DFT results

Compound & Symmetry & Functional & Result \\
\hline
La8O3N4 & C2/m, #12 & r²SCAN & orbital-resolved DOS at EF for La 5d (eV⁻¹ per La atom) 0.52; orbital-resolved DOS at EF for La 4f (eV⁻¹ per La atom) 0.075; orbital-resolved DOS at EF for O 2p (eV⁻¹ per O atom) 0.030; orbital-resolved DOS at EF for N 2p (eV⁻¹ per N atom) 0.051 \\
PdCaBaSi3 & Fmmm, #69 & r²SCAN & ε′(633 nm) 2.4; imaginary part of the dielectric constant at a wavelength of 633 nm 9.1 \\